| crystal | system | functional | remark | result |
|---|---|---|---|---|
| bare CoSi2(111) slab whose topmost trilayer is Si–Co–Si | surface Si atom (bonded to 3 Co and 3 Si, and to O of the adsorbate; 0.1 Å below the adsorbate-free surface's top heavy atom) beside intact adsorbed Mo(CO)6, coverage 0.91 per nm² | r²SCAN ΔSCF on r²SCAN+rVV10 geometries | its lab check passed, but had no case like this; at best metastable, as a reacted form is lower | Si 2p3/2 BE (vs. EF, one-point calibration to experiment) 99.93 eV; Si 2p3/2 BE shift from the substrate signal 0.54 eV; initial-state contribution to the Si 2p3/2 core-level shift relative to the substrate peak 0.44 eV; relaxation contribution to the Si 2p3/2 chemical shift with respect to the substrate peak 0.10 eV |
| gaseous GaH3(NHMe2) | name: (dimethylamine)trihydridogallium | CCSD(T)//ωB97X-D3(BJ) | not checked against measurements | vertical ionization potential 9.87 eV; adiabatic ionization energy (cation is a weakly bound complex of fragments) 8.23 eV |
| clean (0001) facet of Ru | reaction RuCp2 → C10H9Ru* + H* (by C-H scission; RuCp2 = bis(cyclopentadienyl)ruthenium) at a full inhibitor layer of aniline (bound by aniline → C6H6N* + ½ H2; 1.9 per nm²), less one molecule per cell,, 1.57 nm² cell | rev-vdW-DF2//r²SCAN+rVV10 | not checked against measurements | apparent barrier (transition state vs. separated reactants) -1.25 eV; reaction barrier from the adsorbed state 0.80 eV; ETS(inhibited) − ETS(uninhibited), each at its best site 0.46 eV; energy change of reaction from isolated reactants to adsorbed products -1.79 eV |
| wurtzite AlN with Sc on 27.1% of the cation sites | (0001) film at 0% biaxial strain, one quasi-random Al35Sc13N48 cell, uniform polarization reversal through the layered hexagonal structure | r²SCAN+rVV10 | this method missed its lab check; real films switch at far lower fields | ideal coercive field from the steepest point of the switching energy profile, forward 26.2 MV/cm; intrinsic coercive field from the maximum slope of the switching path, backward 25.8 MV/cm |